a-Si0.5Zr0.5O2 was studied in r²SCAN with HSE06's shift (remark: a learned potential made the glass), where its calculated Tauc bandgap Eg equals 5.53 eV and its n (λ = 633 nm) equals 1.800.
amorphous As50Ge16Se34 was studied in DFT-r2SCAN (remark: a learned potential made the glass), where its zero-frequency dielectric constant equals 12.8.
Within r²SCAN with HSE06's shift, amorphous Ge48Te52 (remark: a learned potential made the glass) is found to have a n (λ = 1550 nm) of 4.724.
a-In0.57Si0.28Sn0.15O1.715 was studied in r²SCAN with HSE06's shift (remark: a learned potential made the glass), where its n (λ = 633 nm) equals 1.912.